First-principles data

[PBEsol] Mg2Cu3Ge [P63/mmc]: average volume per atom = 14.4 A^3/atom